First-principles data

Within DD-RSH-CAM, Mo on Cd's site in zinc-blende CdTe (space group F-43m) is found to have a shortest Mo–Te bond length, q = +2 of 2.62 Å, a displacement of Mo from the lattice site in charge state +2 of 0.07 Å, a shortest Mo–Te bond length, q = +1 of 2.70 Å, a displacement of Mo from the lattice site in charge state +1 of 0.11 Å, a shortest Mo–Te bond length, q = 0 of 2.75 Å and a displacement of Mo from the lattice site in charge state 0 of 0.01 Å.